Crystal & Case & Functional & V Hirshfeld charge [e] & Hirshfeld charge on each methanethiolato ligand [e] & Hirshfeld spin density on V & Hirshfeld spin population on each methanethiolato ligand \\
\hline
gaseous V(SMe)4⁻ & triplet, anion of: tetrakis(methanethiolato)vanadium & ωB97X-D3(BJ) & 0.18 & -0.29 & 1.83 & 0.04 \\